Calculated properties

Formula, Symmetry, Functional, Result
HfZr4N, C2/c, r2SCAN, free-carrier plasma energy without interband screening 2.20 eV; unscreened plasma energy (minimum over polarisation directions) 1.71 eV; lowest bulk plasmon energy 17.15 eV; solar energy absorption of an opaque layer 43 %; visible transmittance T_vis at a film thickness of 10 nm 21 %; width of the hyperbolic region 0.00 eV
tetragonal Ag3As, #139, r2SCAN, free-carrier plasma energy without interband screening 4.76 eV; lowest bulk plasmon energy 10.67 eV; plasmonic FOM (−Re ε/Im ε) at 633 nm 0.14; solar energy absorption of an opaque layer 39 %; visible transmittance T_vis at a film thickness of 10 nm 25 %; width of the hyperbolic region 0.00 eV
tetragonal In2ZnIr3, #123, r2SCAN, free-carrier plasma energy without interband screening 5.16 eV; unscreened plasma energy (minimum over polarisation directions) 4.55 eV; lowest bulk plasmon energy 18.42 eV; solar energy absorption of an opaque layer 44 %; visible transmittance T_vis at a film thickness of 10 nm 27 %; width of the hyperbolic region 0.00 eV
Zr6Pd7Al16, Fm-3m, r2SCAN, free-carrier plasma energy without interband screening 2.72 eV; lowest bulk plasmon energy 17.18 eV; solar energy absorption of an opaque layer 46 %; visible transmittance T_vis at a film thickness of 10 nm 19 %; interband ε2 averaged over 800–2500 nm 25
VRhPt, Cmcm, r2SCAN, free-carrier plasma energy without interband screening 4.77 eV; unscreened plasma energy (minimum over polarisation directions) 2.94 eV; lowest bulk plasmon energy 10.58 eV; solar energy absorption of an opaque layer 34 %; visible transmittance T_vis at a film thickness of 10 nm 9 %; width of the hyperbolic region 0.00 eV
orthorhombic Al9Ir4Sc11, #65, r2SCAN, free-carrier plasma energy without interband screening 2.70 eV; unscreened plasma energy (minimum over polarisation directions) 1.63 eV; lowest bulk plasmon energy 14.74 eV; plasmonic FOM (−Re ε/Im ε) at 633 nm 0.06; solar energy absorption of an opaque layer 42 %; visible transmittance T_vis at a film thickness of 10 nm 25 %
orthorhombic ZnScSi, #62, r2SCAN, free-carrier plasma energy without interband screening 3.16 eV; unscreened plasma energy (minimum over polarisation directions) 2.94 eV; lowest bulk plasmon energy 15.74 eV; solar energy absorption of an opaque layer 47 %; visible transmittance T_vis at a film thickness of 10 nm 26 %; width of the hyperbolic region 0.00 eV
tetragonal RhZrHf2, #123, r2SCAN, free-carrier plasma energy without interband screening 4.36 eV; unscreened plasma energy (minimum over polarisation directions) 4.09 eV; lowest bulk plasmon energy 16.77 eV; plasmonic FOM (−Re ε/Im ε) at 633 nm 0.29; solar energy absorption of an opaque layer 38 %; visible transmittance T_vis at a film thickness of 10 nm 22 %